DFT results

Formula, Symmetry, System, Theory, Quadrupole coupling eQVzz/h of ²⁷Al [MHz], Net spin on the atom (in its Voronoi cell) [electrons]
wurtzite AlN, P63mc, "Ni on Al's site, charge 0, spin 3/2, about C3v symmetry, nucleus: Al with 4 N at 1.88 to 1.90 Å, 3.08 Å from the atom with the most spin, mean of 3 alike", DD-PBE0 on HSE06 geometries, 2.13, 0.006